First-principles data

We ran PBEsol on niobium zirconium carbide (Nb2Zr2C3) (R3m, rhombohedral) and found that its computed VBM–CBM gap is 0.00 eV.
We ran HSE06 on Al2SSe2 (Cc, monoclinic) ((010) in-plane biaxial strain of -1%) and found that its computed VBM–CBM gap is 3.61 eV.
We ran LDA on Pb3ZnSTe3 (R3m, rhombohedral) (fixed Hg3ZnSTe3 cell) and found that its computed VBM–CBM gap is 0.00 eV.
When indium tin oxide (In2SnO5) (Cmcm, orthorhombic) is calculated with DD-RSH-CAM+SOC, the computed VBM–CBM gap is 4.26 eV.